{"formula": "amorphous Ga-Zn oxide (Ga:Zn = 2:1)", "case": "O atom (neighbours Ga at 1.81 Å (which has 4 O), Zn at 1.90 Å (4 O), Zn at 1.90 Å (4 O); 3.13 Å from the defect) at an O vacancy (charge +2; the missing O was bonded to 2 Ga and 2 Zn; nearest metals Ga at 2.1 Å, Zn at 2.2 Å, Ga at 2.4 Å, Ga at 3.5 Å and Zn at 3.5 Å), 1 eV broadening, energy scale calibrated to ZnO's measured peak", "xc": "r2SCAN with half a core hole", "remark": "not checked against measurements; a learned potential made the glass; includes a lasting rearrangement of the glass", "oxygen K-shell absorption cross-section σ at the spectrum's only peak [Mb]": 1.55}
{"formula": "added Ga atom in a-Ta3N5", "case": "Fermi level at mid-gap", "xc": "r2SCAN+rVV10 on r2SCAN geometries", "remark": "not checked against measurements; a learned potential made the glass", "stable charge state q [e]": 3}
{"formula": "wurtzite gallium nitride", "sg": "P63mc, no. 186", "case": "(V_Ga + Ca_Ga) complex, net spin 2 μB at charge +2 and 1 μB at charge +1", "xc": "DD-r2SCAN", "remark": "the same atoms are lower as another defect", "trap level E_t − E_v (+2/+1) [eV]": 0.71, "trap depth E_c − E_t (+2/+1) [eV]": 2.98}
{"formula": "hexagonal lanthana", "sg": "P-3m1, no. 164", "case": "point defect Y_La, charge +1, spin 1/2, about C1 symmetry, nucleus: La with 7 O at 2.33 to 2.80 Å, 2.8 Å from the atom with the most spin", "xc": "PBEsol on HSE06 geometries", "remark": "the isotropic part lacks core polarization", "¹³⁹La isotropic hyperfine coupling constant [MHz]": -9.80, "¹³⁹La dipolar hyperfine term A_dip (A∥ = A_iso + 2A_dip) [MHz]": -0.71}